A gallium antisite on the arsenic site adjacent to a gallium antisite on the arsenic site in cubic GaAs (charge -1, spin 1/2, about C1 symmetry, nucleus: Ga with 4 Ga at 2.39 to 2.55 Å, part of the defect and with the most spin) was studied in PBEsol on HSE06 geometries (remark: sensitive to the k-mesh), where its Voronoi spin population of the atom equals 0.152 electrons.

Within HSE, C on O's site next to La on Hf's site in monoclinic HfO2 (P21/c) (in its lowest form at each charge) (remark: not checked against measurements) is found to have a (0/-) charge transition level above the VBM of 3.25 eV, a dε(0/-1)/dP, referenced to the VBM of -8 meV/GPa and a shift per unit pressure of the (0/-1) trap depth measured from the conduction band edge, EC − ET of 9 meV/GPa.

An O atom (bonded to 2 Ga and 1 Zn; 3.53 Å from the defect) at an O vacancy holding one H (charge -1; as H on metal; the missing O was bonded to 2 In and 2 Zn; nearest metals Zn at 1.8 Å, Zn at 1.9 Å, In at 2.4 Å, In at 3.1 Å and Zn at 3.5 Å) in amorphous In-Ga-Zn oxide (In:Ga:Zn = 2:1:3) was studied in r²SCAN (remark: such values missed their lab check; a learned potential made the glass; the structure isn't a minimum in HSE06; it may ionize in a larger cell; metals trap two of the electrons, and in HSE06 such forms are almost never as stable as charge +1), where its ¹⁷O quadrupolar coupling constant C_Q equals -4.02 MHz and its EFG asymmetry parameter η equals 0.73.

Within GGA-PBEsol, the band of the antisymmetric C-H stretch of CH3 bonded to Si (6 modes per cell) at the reacting site after the step SiMe3(NMe2) → SiMe3* + NMe2* on bare m-ZrO2(-111) (supercell cross-section 1.3 nm²) (remark: the product may have lower forms) is found to have an average length of the stretching bonds of 1.104 Å.

Within HSE, Os on Mg's site in MgO (Fm-3m) (charge +3, spin 3/2, about Oh symmetry, nucleus: Os with 6 O at 1.96 to 1.97 Å, part of the defect and with the most spin) (remark: transition-metal guests' couplings missed their lab check; much of the isotropic part may be the PAW potential's error; the PAW potential made test molecules' isotropic parts too large; the orbital term is left out, and may be large; the isotropic part lacks core polarization; in a test radical the isotropic part was over 25% off the all-electron value) is found to have a principal ¹⁸⁹Os hyperfine coupling constant (smallest in magnitude) of -323 MHz, an osmium-189 hyperfine tensor eigenvalue with the second-largest absolute value of -323 MHz and a largest-magnitude principal value of A(¹⁸⁹Os) of -323 MHz.

An O atom (bonded to 1 In and 2 Ga; 3.11 Å from the defect) at interstitial H (charge -1; as a hydroxyl; nearest metals Ga at 2.6 Å, In at 2.7 Å, Ga at 2.8 Å, Ga at 3.1 Å and Ga at 3.2 Å) in amorphous In-Ga oxide (In:Ga = 1:5) was studied in LAK on r²SCAN geometries (remark: such values missed their lab check; a learned potential made the glass; metals trap two of the electrons, and in HSE06 such forms are almost never as stable as charge +1; includes a lasting rearrangement of the glass), where its ¹⁷O quadrupolar coupling constant C_Q equals 4.19 MHz.

Ga-site Cu near the a-SiO2/a-InGaZnO4 interface (distance from interface 1 into the amorphous InGaZnO4: 2.8 Å) was studied in HISS (remark: one site in one model; a metastable level in HSE06; includes a wider rearrangement of the stack), where its ε(0/-1) − E_VBM, a-InGaZnO4 equals 1.22 eV.

Si2H6 on Si-terminated C54 TiSi2(111) with 15.4 preadsorbed F atoms per nm² (cell cross-section 1.36 nm^2) was studied in r²SCAN+rVV10//rev-vdW-DF2 (remark: the same calculation in rev-vdW-DF2 missed its lab check on clean surfaces; the surface itself rearranges; the layer rearranges into a lower form than its reference; it may split as it lands; the layer has a lower arrangement that the search missed; may include a further rebuilding of the surface), where its ΔE_ads (negative for stable adsorption) equals -0.31 eV.

A Ga atom (bonded to 5 O; 4.00 Å from the defect) at an O vacancy (charge 0; the missing O was bonded to 1 In and 2 Ga; nearest metals In at 1.8 Å, Ga at 1.8 Å, Ga at 2.7 Å, Ga at 3.0 Å and In at 3.6 Å) in amorphous InGaO_x (In/Ga = 2/1) was studied in HSE06 on r²SCAN geometries (remark: such values missed their lab check; a learned potential made the glass; the structure isn't a minimum in HSE06; it may ionize in a larger cell), where its ⁷¹Ga C_Q equals 12.6 MHz.

the reaction RhCp(CO)2(g) + 25/4 O2(g) → Rh(s) + 5 CO2(g) + 2 CO(g) + 5/2 H2O(g) was studied in ωB97M(2) with measured sublimation enthalpies (remark: the same calculation in ωB97M-V missed its lab check), where its ΔH_rxn(298 K) equals -26.57 eV.

Within ωB97M-V/SMD//B3LYP-D4 with no outer waters, the [Ba(C4H4O6)(H2O)6] species in an aqueous medium (distorted tricapped trigonal prismatic, singlet, ligand bound by 2 alcohol OH and 1 carboxyl O, protonated at coordinated alcohol O ×2; ligand, in any protonation state: L-tartrate) is found to have a Ba partial atomic charge (IAO) of 1.82 e, a q_IAO(L-tartrate) of -1.86 e, an average net charge per water ligand from IAO population analysis of 0.01 e and a highest IAO charge on any H atom of 0.422 e.

the gas-phase insertion YCl3 + SiF2 → Y(SiClF2)Cl2 was studied in ωB97M-V//ωB97X-D3(BJ) (remark: this method missed its lab check on transition metals' reaction enthalpies; the bond is only partly broken in the product), where its ΔH_rxn at 298 K equals -64.3 kJ mol⁻¹, its reaction free energy ΔG at 100 °C and 1 bar equals -6.0 kJ mol⁻¹, its reaction free energy ΔG at 200 °C and 1 bar equals 10.2 kJ mol⁻¹, its reaction free energy ΔG at 300 °C and 1 bar equals 26.3 kJ mol⁻¹ and its reaction free energy ΔG at 400 °C and 1 bar equals 42.2 kJ mol⁻¹.

An O atom (bonded to 3 Ga; 3.69 Å from the defect) at interstitial H (charge +1; as a hydroxyl; nearest metals Ga at 2.3 Å, In at 2.8 Å, Ga at 3.0 Å, Zn at 3.1 Å and Ga at 3.2 Å) in amorphous In-Ga-Zn oxide (In:Ga:Zn = 1:4:1) was studied in HSE06 on r²SCAN geometries (remark: such values missed their lab check; a learned potential made the glass; includes a lasting rearrangement of the glass), where its ¹⁷O quadrupolar coupling constant C_Q equals 6.63 MHz.

Within HSE06 on r²SCAN geometries, the recoil ejection of AlF from the surface of AlN(0001), with NH2 on three in four of the top Al atoms and NH3 on the rest, then modified (NH2 replaced by F: 1.0 per nm²) (whole AlF group kicked along the outward surface normal, 3 Al–N bonds to the surface, group's Al atom 2.52 Å below the topmost atom, 1.00 nm² cell, 0 K) (remark: not checked against measurements) is found to have a neutral AlF removal energy at frozen geometry of 9.79 eV.

Within r²SCAN, Mo on the Ni site at the (101) twin boundary in MnP-type NiSi (solute coverage 1.98 atoms/nm²) (remark: a lower structure may exist; the solute changed the boundary's structure) is found to have a minimum Mo-Si distance of 2.37 Å, a minimum Mo-Ni distance of 2.79 Å, a net atomic charge of the Mo solute from Bader analysis of 0.44 e and an additional expansion perpendicular to the boundary plane vs. the clean boundary of 0.16 Å.

Within r²SCAN, substitutional hafnium on the lanthanum site adjacent to substitutional silicon on the lanthanum site in hexagonal La2O3 (P-3m1) (most stable configuration of each charge state) (remark: not checked against measurements) is found to have a relaxation volume in charge state +2 with the Fermi level at the valence band maximum of -7.8 Å^3, a relaxation volume in charge state +2 with the Fermi level at the conduction band minimum of -7.2 Å^3, a dE_f/dε_∥ ((001) biaxial strain, tension positive, charge state +2, EF = E_VBM) of 459 meV/%, a lowest slope of formation energy vs. tensile strain among defect orientations, uniaxial stress along [100], charge +2, Fermi level at the valence band maximum of 79 meV/% and a maximum strain derivative of the defect formation energy over orientations, uniaxial tension along [100], charge state +2, Fermi level at the VBM of 93 meV/%.